bare Al(111) slab, Cl atom (bonded to 2 Al of the surface) of reacted ClF3 (split into Cl (on Al) and 3 × F (on Al)), adsorbate coverage of 0.91 per nm²
functional: r²SCAN ΔSCF on r²SCAN+rVV10 geometries
remark: not checked against measurements; other products may be lower
shift in Cl 2p3/2 core ionisation energy (binding energy plus adsorbate-free surface work function) relative to chlorine attached to 3 F in ClF3 gas: -9.41 eV
initial-state Cl 2p3/2 binding energy shift (vs. Cl bound to 3 F in gaseous ClF3, work function of the adsorbate-free surface added): -6.04 eV
final-state (FS) term of the Cl 2p3/2 CLS (ref. Cl bound to 3 F in ClF3 gas, adsorbate-free surface WF added): -3.37 eV